First-principles data

With ωB97M-V/SMD//B3LYP-D4, we obtain for the aqueous cleavage of the Ga-O bond of Ga(OH)2(H2O)-OGa(OH)2(H2O) (a cluster model of Ga2O3) by acetic acid (3 further explicit waters, etchant at 1 mol/L, a path on which the metal first binds the new group) (remark: this method missed its lab check; the metal has fewer neighbors than in many solids, so may react far more easily than its film; the metal may hold too few waters; ωB97M-V's barriers on metals are below measured ones; forms with a further bridge, which can be much lower, were left out) a Gibbs energy barrier at 25 °C (largest rise from the reactants or any minimum reached first) of 45.4 kJ/mol and a log10 of the Eyring rate per bond in s⁻¹ (25 °C, 1 mol/L of etchant) of 4.8.